Computed values

Crystal, Symmetry, System, Functional, Remark, ΔH_f [eV per atom]
trigonal Ta2TiSi2C5, P3m1, P3m1 order with 10% unlike pairs, PBEsol, -, -0.03
orthorhombic Cu2ZnGeTe4, Aem2, -, SCAN+rVV10, doubtful: it includes the strain energy of another functional's geometry, -0.12
orthorhombic Au2SiSe2S, Cmc21, -, PBEsol+D3(BJ), doubtful: it includes the strain energy of another functional's geometry, -0.10
AgPd2Zn, Fm-3m, -, r2SCAN, -, -0.33
tetragonal Pt5InGe, P4/mmm, -, r2SCAN-L, doubtful: it includes the strain energy of another functional's geometry, -0.40
orthorhombic ZnV2O6 (zinc metavanadate), Amm2, -, HSE06, -, -2.19
Na2LiMnH6, P-3m1, -, HSE06, -, -0.16
trigonal TiZr3SSe7, P3m1, -, r2SCAN+D3(BJ), -, -1.53
monoclinic Cu2SnO4, C2/m, -, r2SCAN, -, -1.11
orthorhombic Cu3BrI2, Imm2, -, LDA, doubtful: it includes the strain energy of another functional's geometry, -0.39
rhombohedral Rb2InBiI6, R3, -, LDA, doubtful: it includes the strain energy of another functional's geometry, -1.13
monoclinic Al2Ga4SbPAs4, Cm, -, PBEsol, -, -0.31